Simulation summary

formula	system	functional	remark	result
bare (111)-oriented iridium surface	ordered monolayer of the sulfonic acid C12H26O3S (R-SO3H → RSO3* + ½ H2, R = dodecyl), packing density 5.24 molecules/nm², 1 per supercell	r2SCAN+rVV10 on rev-vdW-DF2 geometries	this kind of calculation missed its lab check; such changes were mostly too negative	ΔΦ -3.49 eV
hydroxylated ($\bar{1}$11) surface of monoclinic ZrO$_2$, with 4.5 bridging OH per square nanometre	ordered monolayer of the aminosilane C14H16F17NSi (O-H* + R-SiMe2(NMe2) → O-SiMe2R* + HNMe2, R = 1H,1H,2H,2H-perfluorodecyl), packing density 2.25 molecules/nm², 1 per supercell	rev-vdW-DF2	this kind of calculation missed its lab check; such changes were mostly too negative	work function shift ΔΦ on coating (vacuum-level step, excluding band bending) 0.34 eV
bare tetragonal SrTiO3(001), SrO-ended	ordered monolayer of the thiol C10H5F17S (R-SH → RS* + H*, R = 1H,1H,2H,2H-perfluorodecyl, H* on a surface anion), packing density 1.65 molecules/nm², 1 per supercell	rev-vdW-DF2	this kind of calculation missed its lab check; such changes were mostly too negative	work function shift ΔΦ on coating (vacuum-level step, excluding band bending) 0.94 eV
bare β-Ga2O3(010)	ordered monolayer of the amine C12H27N (R-NH2 → RNH2*, R = dodecyl), 1.46 molecules per nm², 1 per cell	rev-vdW-DF2	this kind of calculation missed its lab check; such changes were mostly too negative	work function shift ΔΦ on coating (vacuum-level step, excluding band bending) -0.93 eV
clean TiN(100)	ordered monolayer of the alcohol C18H38O (R-OH → RO* + ½ H2, R = octadecyl), packing density 3.74 molecules/nm², 1 per supercell	rev-vdW-DF2	this kind of calculation missed its lab check; such changes were mostly too negative	ΔΦ -0.01 eV
bare Co(0001)	ordered monolayer of the phosphonic acid C18H39O3P (R-PO(OH)2 → RPO3* + H2, R = octadecyl), 4.76 molecules per nm², 1 per cell	rev-vdW-DF2	this kind of calculation missed its lab check; such changes were mostly too negative	ΔΦ -1.86 eV
bare La$_2$O$_3$(0001) in its hexagonal polymorph	ordered monolayer of the carboxylic acid C9H18O2 (R-COOH → RCOO* + H*, R = octyl, H* on a surface anion), packing density 4.99 molecules/nm², 2 per supercell	optB88-vdW on rev-vdW-DF2 geometries	this kind of calculation missed its lab check; such changes were mostly too negative; includes a rearrangement of the surface	work function shift ΔΦ on coating (vacuum-level step, excluding band bending) -0.51 eV
bare (111)-oriented gold surface	ordered monolayer of the alcohol C4H10O (R-OH → RO* + ½ H2, R = butyl), packing density 5.49 molecules/nm², 2 per supercell	r2SCAN+rVV10 on rev-vdW-DF2 geometries	this kind of calculation missed its lab check; such changes were mostly too negative; without the herringbone reconstruction	ΔΦ -0.55 eV
bare (0001)-oriented titanium surface	ordered monolayer of the amine C10H6F17N (R-NH2 → RNH2*, R = 1H,1H,2H,2H-perfluorodecyl), packing density 2.25 molecules/nm², 1 per supercell	r2SCAN+rVV10 on rev-vdW-DF2 geometries	this kind of calculation missed its lab check; r2SCAN+rVV10's magnetism here may be an artefact; such changes were mostly too negative; without spin, though the layer may be magnetic	ΔΦ -1.20 eV
clean MgO(100)	ordered monolayer of the phosphonic acid C12H27O3P (R-PO(OH)2 → RPO3H* + H*, R = dodecyl, H* on a surface anion), packing density 3.25 molecules/nm², 2 per supercell	BEEF-vdW on rev-vdW-DF2 geometries	this kind of calculation missed its lab check; such changes were mostly too negative	work function shift ΔΦ on coating (vacuum-level step, excluding band bending) 1.14 eV
clean ZrN(100)	ordered monolayer of the carboxylic acid C7H6O2 (R-COOH → RCOO* + ½ H2, R = phenyl), packing density 3.18 molecules/nm², 1 per supercell	rev-vdW-DF2	this kind of calculation missed its lab check; such changes were mostly too negative	ΔΦ -0.14 eV
hydroxyl-terminated α-Al$_2$O$_3$(0001) (bridging OH, 15.3 nm⁻²)	ordered monolayer of the aminosilane C10H12F5NSi (O-H* + R-SiMe2(NMe2) → O-SiMe2R* + HNMe2, R = pentafluorophenyl), packing density 2.56 molecules/nm², 2 per supercell	r2SCAN+rVV10 on rev-vdW-DF2 geometries	this kind of calculation missed its lab check; such changes were mostly too negative	work function shift ΔΦ on coating (vacuum-level step, excluding band bending) 1.52 eV
clean AlN(10$\bar{1}$0)	ordered monolayer of the alcohol C4H10O (R-OH → RO* + H*, R = butyl, H* on a surface anion), packing density 4.32 molecules/nm², 2 per supercell	r2SCAN+rVV10 on rev-vdW-DF2 geometries	this kind of calculation missed its lab check; such changes were mostly too negative	work function shift ΔΦ on coating (vacuum-level step, excluding band bending) -0.12 eV
clean NiAl(110)	ordered monolayer of the thiol C12H23F3S (R-SH → RS* + ½ H2, R = 12,12,12-trifluorododecyl), packing density 3.46 molecules/nm², 2 per supercell	r2SCAN+rVV10 on rev-vdW-DF2 geometries	this kind of calculation missed its lab check; such changes were mostly too negative	ΔΦ 0.25 eV
clean GaN(10$\bar{1}$0)	ordered monolayer of the phosphonic acid C11H25O3P (R-PO(OH)2 → RPO3H* + H*, R = undecyl, H* on a surface anion), packing density 2.43 molecules/nm², 2 per supercell	optB88-vdW on rev-vdW-DF2 geometries	this kind of calculation missed its lab check; such changes were mostly too negative; protons moved, so the layer isn't quite the equation's product	work function shift ΔΦ on coating (vacuum-level step, excluding band bending) 0.54 eV
bare Rh(111)	ordered monolayer of the amine C18H39N (R-NH2 → RNH2*, R = octadecyl), 4.6 molecules per nm², 2 per cell	BEEF-vdW on rev-vdW-DF2 geometries	this kind of calculation missed its lab check; such changes were mostly too negative	ΔΦ -3.06 eV
bare (111)-oriented palladium surface	ordered monolayer of the phosphonic acid C4H11O3P (R-PO(OH)2 → RPO3H* + ½ H2, R = butyl), packing density 3.81 molecules/nm², 1 per supercell	rev-vdW-DF2	this kind of calculation missed its lab check; r2SCAN+rVV10's magnetism here may be an artefact; such changes were mostly too negative	ΔΦ -1.21 eV
bare rutile SnO$_2$(110)	ordered monolayer of the phosphonic acid C4H11O3P (R-PO(OH)2 → RPO3H* + H*, R = butyl, H* on a surface anion), packing density 3.11 molecules/nm², 2 per supercell	BEEF-vdW on rev-vdW-DF2 geometries	this kind of calculation missed its lab check; sensitive to the slab's thickness; such changes were mostly too negative; a proton has passed between the heads, so the equation gives their average form	work function shift ΔΦ on coating (vacuum-level step, excluding band bending) -1.52 eV
bare RuAl(110)	ordered monolayer of the amine C8H19N (R-NH2 → RNH2*, R = octyl), 3.99 molecules per nm², 1 per cell	BEEF-vdW on rev-vdW-DF2 geometries	this kind of calculation missed its lab check; r2SCAN+rVV10's magnetism here may be an artefact; such changes were mostly too negative	ΔΦ -2.57 eV
bare wurtzite ZnO(10-10)	ordered monolayer of the thiol C7H8S (R-SH → RS* + H*, R = benzyl, H* on a surface anion), 2.39 molecules per nm², 2 per cell	rev-vdW-DF2	this kind of calculation missed its lab check; such changes were mostly too negative	work function shift ΔΦ on coating (vacuum-level step, excluding band bending) -1.03 eV
Si(110):H (1 H per topmost Si)	ordered monolayer of the alkene C14H28 (Si-H* + R-CH=CH2 → Si-CH2CH2R*, R = dodecyl), packing density 3.19 molecules/nm², 2 per supercell	r2SCAN+rVV10 on rev-vdW-DF2 geometries	this kind of calculation missed its lab check; such changes were mostly too negative	work function shift ΔΦ on coating (vacuum-level step, excluding band bending) -0.54 eV
4H-SiC(0001) slab whose top Si atoms each carry one OH	ordered monolayer of the aminosilane C15H36N2Si (O-H* + R-SiMe2(NMe2) → O-SiMe2R* + HNMe2, R = 11-aminoundecyl), packing density 3.05 molecules/nm², 1 per supercell	BEEF-vdW on rev-vdW-DF2 geometries	this kind of calculation missed its lab check; on the hexagonally stacked one of this polytype's two terraces; such changes were mostly too negative; the uncoated slab has two close forms, which differ in work function	work function shift ΔΦ on coating (vacuum-level step, excluding band bending) -0.55 eV
bare θ-TaN(0001), ending in Ta	ordered monolayer of the carboxylic acid C13H26O2 (R-COOH → RCOO* + ½ H2, R = dodecyl), 4.48 molecules per nm², 1 per cell	BEEF-vdW on rev-vdW-DF2 geometries	this kind of calculation missed its lab check; such changes were mostly too negative; a carboxylate has bent over, and binds through its carbon too	ΔΦ -2.26 eV